DFT results

DFT (PBEsol) predicts that CoCu₃Sn₄ intermetallic (P-3m1) has a DOS near E_F (about ±0.2 eV) of 0.412 states/eV per atom. PET-OMat-S (machine-learned potential) gives KMgNiO6I (P312) an average volume per atom of 15.7 A^3/atom. r2SCAN meta-GGA gives Al substituting for Rh in RhO2 (P42/mnm) (1 in 8) a length of lattice vector a of 4.473 Å, a lattice constant c of 3.057 Å, an average distance from the dopant site to its 6 nearest neighbors of 1.898 Å and a change in average atomic volume of -1.811 %. PET-OMat-S (machine-learned potential) predicts that the (010) surface of PdNiSi2 (Pmc21) (11.7 Å film) has a surface energy per unit area of 1.52 J m⁻². SevenNet-l3i5+D3(BJ) (machine-learned potential) predicts that AlGa2N3 (Cmc21) has a ΔH_f of -0.92 eV per atom. DFT (PBE) gives AgAu intermetallic (P4/mmm) an average volume per atom of 17.8 A^3/atom. DFT (PBEsol) gives zirconium tin oxide (ZrSnO₄) (I4₁/a) an average volume per atom of 11.3 A^3/atom. HSE06@PBE gives SnSiGe₂(110) (I-42d) (H-terminated 4.2 Å slab) a computed E_g (direct) of 2.650 eV.